- ZnAlAsS (11-20) in R3m, no. 160, 9.8 Å thick film: r²SCAN electron affinity 3.84 eV
- Sc5Si2Te in Fmmm, no. 69, I incorporated on the Te sublattice (I_Te), 1 of 4 replaced: HSE electronic DOS in a window of about ±0.4 eV centered on the Fermi energy 0.872 states/eV per atom
- Ti2VCN2 in I4mm, neutral N vacancy (next to 5 Ti and 1 V), 30-atom cell, from the pure elements: GGA-PBEsol formation energy E_f 2.38 eV
- Pt6PdSn in P4/mmm, neutral Pd vacancy, 32-atom cell: r2SCAN+SOC electronic DOS in a window of about ±0.4 eV centered on the Fermi energy 0.920 states/eV per atom
- Hf4SSe3Te4 in Pm, neutral Se vacancy (site 2 of 3), 24-atom cell, from the pure elements: PET-OMat-S (machine-learned potential) (remark: doubtful: it includes the strain energy of another functional's geometry) formation energy E_f 3.60 eV
- CuFeSb (100) in P4/nmm, no. 129, 3.8 Å thick film: r²SCAN specific surface energy 0.93 J m⁻²
- NiSeS, N incorporated on the S sublattice (N_S) in a sheet, doped with 25% nitrogen: r²SCAN ⟨dNN⟩ (dopant site, 4-fold coordination) 2.031 angstrom
- WO2Cl2 in Cc, no. 9, 2D sheet, number of layers: 1: rVV10 electron effective mass 0.52 m0